Computed values

* Th3SnN3 [C2/m]: r2SCAN N(EF) including spin-orbit coupling 0.16 per eV per atom
* Ca₂MgO₃ [P3̄m1], cobalt substituting for magnesium: r2SCAN with HSE06 band edges unpaired-electron count n_unp at a net charge of +3 2